When a regular O atom (as a self-trapping site) near the interface of amorphous Al2O3 on amorphous InGaZn4O7 (2-coordinated site (all Al) in amorphous Al2O3, 3.0 Å away from interface 1) is calculated with r2SCAN meta-GGA (remark: one site in one model; shallow levels aren't counted), the stable charge state q for any EF in the a-InGaZn4O7 gap is 0.00 e.